Calculated properties

vitreous SnO2, reaction Sn-O + HF → Sn-F + H-O of one molecule with one Sn-O bond, in the reaction product formed at one typical 2.25 Å bond, where the attacked Sn had 6 O ligands and the departing O bound 3 Sn at 106° and 118° to that bond by r2SCAN+rVV10 (remark: a learned potential made the glass; other bonds change too; the molecule splits at another bond first) -> distance from the attacked Sn to the leaving O 2.82 Å, distance from the attacked Sn to the molecule's F 2.30 Å, distance from the molecule's F to the transferred H 1.51 Å, distance from the leaving O to the transferred H 1.00 Å